HSE06 gives a Mg$_{\mathrm{Ga}}$-V$_{\mathrm{Ga}}$ pair in GaN (charge -1, spin 3/2, about C1 symmetry, nucleus: Ga with 4 N at 1.93 to 1.95 Å, 3.85 Å from the atom with the most spin) (remark: the isotropic part lacks core polarization) a principal value of A(⁶⁹Ga) closest to zero of -32.3 MHz, a gallium-69 hyperfine parameter along the principal axis of second-strongest coupling of -32.9 MHz and a principal value of A(⁶⁹Ga) with the greatest magnitude of -33.9 MHz.